Calculated properties

Calculations on MnCoAs2 (P-3m1) with HSE06 yield a calculated band gap of 0.00 eV.
Calculations on Mo2Rh5Ir (Amm2) with r2SCAN yield a shortest Mo–Rh bond length of 2.67 angstrom, a shortest Rh–Rh distance of 2.68 angstrom and a shortest Mo–Ir bond length of 2.69 angstrom.
Calculations on Y3ZnSi2 (Pnma) with r2SCAN yield a heat of formation of -0.73 eV atom⁻¹.
With r2SCAN, we obtain for ScCuP2 (P4/nmm) a heat of formation of -0.89 eV atom⁻¹.
With r2SCAN, we obtain for Sr2RhPt3Ge4 (P-4m2) a bare plasma frequency ωpl of 4.19 eV, a square root of the mean-square Fermi velocity of 5.44 ×10⁵ m/s, a resistivity–mean free path product (ρλ) of 15.9 ×10⁻¹⁶ Ω m², a ħω_p,min of 1.76 eV, an ωp,max of 4.98 eV and a ρλ product along the best axis of 11.3 ×10⁻¹⁶ Ω m².
With r2SCAN, we obtain for Pt5Ge (C2/m) a product of resistivity and electron mean free path along the least favourable axis of 14.0 ×10⁻¹⁶ Ω m².
With r2SCAN+U+rVV10, we obtain for RbSrMnCl5 (C2/c) an electron m* at 12° relative to the c axis of 0.50 m_e and an effective electron mass m*e (⊥ to that direction) of 0.45 m_e.
Calculations on Ta6Mn5Ir (Immm) with r2SCAN yield a calculated band gap in the presence of spin-orbit coupling of 0.00 eV.
Calculations on InIrO4 (I41md) with r2SCAN yield an average Bader charge of In of 2.02 e, an average Bader charge of Ir of 2.07 e and an average Bader charge of O of -1.02 e.
With r2SCAN, we obtain for BaSrCa2Ni (P4/mmm) a B0 of 20 GPa.
Calculations on C10H10Br2Cl4CoN2 (P-1) with r2SCAN+rVV10 yield a mean atomic volume of 13.9 Å³/atom.
With r2SCAN, we obtain for Bi3CmO6 (R3) a Cm spin moment magnitude (with SOC) of 6.20 Bohr magnetons and a net spin moment μS from a spin-orbit calculation of 6.83 μB per formula unit.
With r2SCAN+rVV10, we obtain for CsTl4Br5 (Immm) an n-type DOS effective mass of 0.83 m_e, a Nc at 300 K of 1.9e+19 cm⁻³, an energy separation between the two lowest conduction bands of 0.17 eV, an effective hole mass of 0.85 m_e, a hole density-of-states effective mass of 1.4 m_e and an effective valence band density of states (300 K) of 4.3e+19 cm⁻³.
Calculations on Ba2PuO3 (Cmc21) with r2SCAN shifted to the HSE06 gap yield a calculated absorption onset energy minus bandgap of 0.27 eV, a direct absorption onset at α = 10 μm⁻¹ of 1.56 eV, an α_dir(589 nm) of 22 per μm and a theoretical maximum power conversion efficiency of a 0.5 μm thick solar cell from direct absorption of 24.3 %.
With r2SCAN, we obtain for AgRhSe2 (P63/mmc) a mean atoms-in-molecules (AIM) basin volume for Ag of 27.7 Å3, a mean atoms-in-molecules (AIM) basin volume for Rh of 15.4 Å3 and a mean atoms-in-molecules (AIM) basin volume for Se of 23.1 Å3.
With r2SCAN+U, we obtain for CuZnNiF6 (P42nm) an energy above the convex hull of 21 meV/atom and a ρ of 4.95 g/cm³.